Calculated properties

Compound	Symmetry	Theory	Result
HfGeO<sub>4</sub> (hafnium germanate)	Cmmm	HSE06+BSE	refractive index at 589 nm with excitons 2.089
CdSe<sub>2</sub>Zn	Cm	PBEsol	lowest optical phonon at the zone centre (negative if imaginary) 36.31 cm⁻¹